First-principles data

reaction Cu(dmap)2* → Cu(CH3N(CH3)CH2C(CH3)O)(dmap)* + H* on Al-terminated θ-CuAl2(001) precovered with 16.4 H per nm², 1.83 nm² cell, dmap: 1-dimethylamino-2-propoxide / harmonic transition-state theory on rev-vdW-DF2 (remark: this method missed its lab check on clean surfaces' barriers; the surface itself rearranges; a bond is so stretched that an adsorbate may be little more than its pieces; the layer rearranges into a higher form than its reference, and a lower one may exist; an adsorbed state may be short-lived; it may split as it lands; the saddle has no imaginary mode on a rigid slab; may include a further rebuilding of the surface; may be too fast, as any rise to the separated fragments isn't counted) / log10 k<sub>fwd</sub> (s⁻¹) at 200 °C -6.6 / log10 k<sub>fwd</sub> (s⁻¹) at 300 °C -3.2 / log10 k<sub>fwd</sub> (s⁻¹) at 400 °C -0.8
N-vacancy defect near the interface between Si<sub>3</sub>N<sub>4</sub> and GaN(1-100), 1.6 Å deep in GaN, measured from interface 2, 4-fold coordinated by Ga / HISS (remark: one site in one model; not converged with the cell's size; the same calculation in HSE06 missed its lab check) / E(+3/+1) − E<sub>V</sub>, with E<sub>V</sub> of GaN 1.17 eV
O at a regular As–As bond near the interface of Al<sub>2</sub>O<sub>3</sub> on GaAs(001) with an As-terminated surface, interface 1 (Al<sub>2</sub>O<sub>3</sub> on the upper As-terminated GaAs(001) face), 1.0 Å into the GaAs / HSE06 (remark: one site in one model; the passivant doesn't stay bonded at the defect; the defect moves or rebonds away from this site; includes a wider rearrangement of the stack; this method missed its lab check) / E(0/-2) − E<sub>V</sub>, with E<sub>V</sub> of GaAs 0.66 eV
Si<sub>3</sub>H<sub>8</sub>(ads) on (Ni,Si)-terminated NiSi(111) with Cl preadsorbed at 6.9 nm⁻², slab cell with a surface area of 1.16 nm² / rev-vdW-DF2 (remark: an adsorbed state may be short-lived) / q<sub>ads</sub> (Bader) 0.17 e / work function shift upon adsorption -0.44 eV / highest harmonic vibrational frequency of the adsorbate 2181 cm⁻¹
α-quartz germanium oxide (P3<sub>1</sub>21), aluminum–phosphorus defect pair (Al<sub>Ge</sub>–P<sub>Ge</sub>), charge +1, spin 1/2, about C1 symmetry, nucleus: Al with 4 O at 1.69 to 1.85 Å, part of the defect, 1.85 Å from the atom with the most spin / HSE06 (remark: HSE06, which gave the structure, may spread the hole too far) / spin density integrated over the atom's Voronoi cell -0.013 electrons / integrated s spin density inside the atomic PAW sphere -0.003 electrons / PAW-sphere p spin population of the atom -0.007 electrons / N<sub>d</sub>↑ − N<sub>d</sub>↓ in the atom's PAW sphere -0.003 electrons
amorphous In-Ga-Zn-O (In:Ga:Zn = 5:1:3), O atom (bonded to 3 In and 1 Ga at 1.87 to 2.47 Å), pristine structure from quench run 6 / r²SCAN (remark: such values missed their lab check; a learned potential made the glass) / C_Q(¹⁷O) -2.65 MHz / electric-field-gradient (EFG) asymmetry η 0.57
diamond (carbon), substitutional nitrogen impurity (N<sub>C</sub>), M<sub>tot</sub> = 0 μ_B at q = +1, M<sub>tot</sub> = 1 μ_B at q = 0 / HISS / mass-weighted displacement ΔQ between charge states +1 and 0 1.49 amu^½ Å / largest single-atom relaxation between charge states +1 and 0 0.26 Å
reactant complex of the gas-phase abstraction Rh(EtCp)(cod) + CH3 → Rh(cyclo[C(CH2CH2)CHCHCHCH])(cod) + CH4, doublet; cod: 1,5-cyclooctadiene / PBE0-D3(BJ)//ωB97X-D3(BJ) (remark: not checked against measurements) / enthalpy minus the summed enthalpies of the isolated reactants, all at 298 K -4.1 kJ mol⁻¹
bare (110) surface of GaAs, etch step (*As)2(*AsH)GaF → the surface without it + GaF(g) (GaF leaving; once the site has reacted with 1 HF), A<sub>cell</sub> = 1.35 nm² / RPBE//r2SCAN+rVV10 (remark: not checked against measurements) / reaction energy E<sub>rxn</sub> with the separated products as the final state 1.45 eV / energy required to desorb the volatile reaction product 0.38 eV
the reaction Al(CH3)3* → Al(CH3)2* + CH3* on Mo(321) precovered with 3.6 N(CH3)2 per nm², 1.11 nm² cell / harmonic transition-state theory on rev-vdW-DF2 (remark: this method missed its lab check on clean surfaces' barriers; the layer rearranges into a higher form than its reference, and a lower one may exist; an adsorbed state may be short-lived; it may split as it lands; may be too fast, as any rise to the separated fragments isn't counted) / log10 k<sub>fwd</sub> (s⁻¹) at 200 °C 12.5 / log10 k<sub>fwd</sub> (s⁻¹) at 300 °C 12.6 / log10 k<sub>fwd</sub> (s⁻¹) at 400 °C 12.7
uncovered (110) surface of SnO<sub>2</sub> with the rutile structure, ordered monolayer of the thiol C11H24OS (R-SH → RS* + H*, R = 11-hydroxyundecyl, H* on a surface anion), molecules packed at 4.66 per nm², 2 to a cell / r2SCAN+rVV10 on rev-vdW-DF2 geometries (remark: not checked against measurements; sensitive to the slab's thickness) / grafting energy per molecule from the vapour onto the ungrafted surface (favourable when negative) -2.34 eV
SiMe4 adsorbed on hydroxylated bixbyite In2O3(111), with 3.4 bridging OH per nm², coverage 0.56 per nm², intact / r2SCAN+rVV10 / shortest adsorbate-surface H(ads)···In(surf) contact (non-bonded) 2.67 Å
amorphous In-Ga-Zn-O (In:Ga:Zn = 2:3:1), O atom (bonded to 3 In and 1 Zn; 3.70 Å from the defect) at an O vacancy holding one H (charge +1; as H on metal; the missing O was bonded to 3 In and 1 Ga; nearest metals In at 2.3 Å, In at 2.4 Å, Ga at 2.4 Å, In at 2.5 Å and Ga at 2.8 Å) / HSE06 on r2SCAN geometries (remark: such values missed their lab check; a learned potential made the glass) / C_Q(¹⁷O) -1.49 MHz
RP-phase Sr<sub>5</sub>Ti<sub>4</sub>O<sub>13</sub> with 1 Zr_Ti per 2 f.u., zero-stress equilibrium, C2 structure, high-symmetry RP parent axes a ≤ b / LDA (remark: not checked against measurements; functionals disagree on whether it's polar; includes local shifts around the defects) / average polar shift of Ti in the a direction 0.000 Å / average Ti polar off-centering along b 0.000 Å / average polar displacement of Ti along c 0.001 Å / polarization estimated from nominal ionic charges 0.6 μC/cm2
zirconium monocarbide (Fm-3m), carbon-site iridium (Ir<sub>C</sub>), chemical-potential range limited by precipitation of the pure elements or by vacancies forming spontaneously, without other compounds as competing phases / PBEsol on r2SCAN geometries (remark: not checked against measurements) / Ir impurity formation energy in the Zr-rich limit, referenced to bulk Ir 4.15 eV / Ir impurity formation energy in the C-rich limit, referenced to bulk Ir 5.12 eV
WSe<sub>2</sub>, 6 layers, AbA/CaC/BcB/CaC/AbA/BcB stacking, atomic planes listed from the bottom, A/B/C for anions and a/b/c for cations / optB86b-vdW (remark: not checked against measurements) / VBM relative to the vacuum level above -5.125 eV / CBM energy referenced to the top-surface vacuum level -4.083 eV
ruthenium monoaluminide (Pm-3m), freestanding (111) thin film (t = 1.12 nm), 13-atomic-layer slab, Al termination on both surfaces, ordered F overlayer adsorbed on the upper one at a coverage of 6.5 atoms/nm², 300 K, current ∥ [10-1] / r²SCAN (remark: not checked against measurements) / Sharvin conductance per unit width 10.6 G₀/nm / ballistic conductance normalised to cross-sectional area 0.734 ×10¹⁵ S/m² / ballistic conductance per unit area relative to bulk 0.539 / conductivity relative to bulk at the same constant relaxation time 0.251 / ballistic conductance relative to the clean film along the same crystal direction 1.02
bare C54-TiSi2(001), surface Si atom (bonded to 2 Si and 4 Ti, and to Si of the adsorbate; 0.1 Å above the adsorbate-free surface's top heavy atom; one of 2 alike) beside intact adsorbed SiH2, coverage 0.64 per nm² / r2SCAN on r2SCAN+rVV10 geometries (remark: the thin slab distorts; the surface is metastable, as it has a lower form) / Bader effective charge of silicon in the ground state -0.42 e / Bader charge of Si with the core hole (hole charge included) -1.31 e
Ru(CO) adsorbed on Ru(10-15) precovered with 11.8 O per nm², 1.35 nm² cell / RPBE//rev-vdW-DF2 (remark: the same calculation in rev-vdW-DF2 missed its lab check on clean surfaces; the layer rearranges into a higher form than its reference, and a lower one may exist; the search may have missed a lower arrangement of the layer) / reaction energy to form it from solid ruthenium and gaseous CH<sub>4</sub>, H<sub>2</sub>O and H<sub>2</sub> 1.93 eV / change in E<sub>ads</sub> with respect to the pristine surface (positive = less strongly bound) 0.53 eV
amorphous In-Ga-Zn-O (In:Ga:Zn = 1:3:6), O atom (bonded to 3 Ga; 3.06 Å from the defect) at an O vacancy (charge +2; the missing O was bonded to 1 Ga and 3 Zn; nearest metals Ga at 2.0 Å, Zn at 2.1 Å, Zn at 2.7 Å, Zn at 2.8 Å and Ga at 3.4 Å) / HSE06 on r2SCAN geometries (remark: such values missed their lab check; a learned potential made the glass) / C_Q(¹⁷O) 4.26 MHz
Al8SbAs7 (F-43m), N on As's site, an ordered alloy, on the 24g site with 4 Al neighbours at a mean 2.47 Å, in the growth that favours it most, with chemical potentials relative to the elements of -2.71 eV for N and -0.71 eV for As / r2SCAN with HSE06 band edges (remark: not checked against measurements) / E<sub>f</sub>(q = 0, E<sub>F</sub> = E<sub>VBM</sub>) 2.41 eV / defect formation energy at mid-gap 2.41 eV
V_O in amorphous In-Y-O (In:Y = 5:1 at. ratio), averaged over sites, E<sub>F</sub> = CBM, ½O<sub>2</sub> reference / r²SCAN (remark: a learned potential made the glass; not checked against measurements) / defect formation energy, q = +2 2.80 eV
an extra O atom in amorphous WN, mean over cells, no tunneling / r2SCAN + harmonic transition-state theory (remark: not checked against measurements; one hop may have a higher saddle; an unconverged hop may be higher; mostly host atoms move at a saddle, so the prefactor is poor; leaves out a cell with no converged saddle; for H in metallic glasses such barriers are mostly above the measured ones; a learned potential made the glass; may be off by several orders of magnitude) / log₁₀(D/m² s⁻¹) at 25 °C -51.3 / log₁₀(D/m² s⁻¹) at 100 °C -42.3 / log₁₀(D/m² s⁻¹) at 400 °C -26.5
bare a-Al<sub>2</sub>O<sub>3</sub> surface, surface Al atom (bonded to 4 O, and to P of the adsorbate; 1.2 Å below the adsorbate-free surface's top heavy atom) beside intact adsorbed PH3, surface coverage 0.90 nm⁻² / PBEsol ΔSCF on r2SCAN+rVV10 geometries (remark: its lab check passed, but had no case like this; one small patch, and a learned potential made the glass; its calibration, in a metal, may not carry over) / binding energy E<sub>b</sub> of the aluminum 2p3/2 level with respect to the vacuum level of the surface without adsorbates (calibrated to one measured line) 79.99 eV